DFT results

compound & symmetry & theory & result \\
\hline
Li4Sr2AsPH2 & Amm2 & DFT-PBEsol & mean distance from P to its 6 nearest neighbours 2.520 Å \\
La$_{12}$AsPS$_{10}$ & C2/m, no. 12 & DFT-r2SCAN & mean distance from P to its 6 nearest neighbours 2.932 Å; mean distance from As to its 6 nearest neighbours 2.987 Å \\
K2B4BiPO12 & P-1 & DFT-HSE06 & mean distance from P to its 6 nearest neighbours 1.708 Å \\